Computed values

Crystal, Symmetry, System, Method, Calculated bandgap [eV]
AgMgGaTe3, Cm, -, DFT-HSE06, 1.06
Cs2BeAlTiO4(AsO4), Pc, -, DFT-HSE06, 5.13
Mo4Pd3, I4/mmm, non-spin-polarized, DFT-r2SCAN, 0.00
ordered ZrSiSe0.5S0.5, P4mm, -, DFT-r2SCAN, 0.00
CuPSe2, P21/c, -, DD-RSH-CAM with spin-orbit coupling, 1.16
Zn2Pt3O8, P4332, -, DFT-r2SCAN, 1.14
W(AsO3)(AsO4), C2, -, r2SCANh, 3.33
delafossite CuInO2, R-3m, -, DFT-HSE06, 1.69
SrH2Te2O8, P21/c, -, DFT-HSE06, 4.18
Li3IrPd4Cd4In4, Fm-3m, -, rev-vdW-DF2, 0.00
LaGdBi30O16Se32, Pm, -, r2SCAN+rVV10, 1.04
YV7O19, P63mc, -, DFT-r2SCAN, 3.11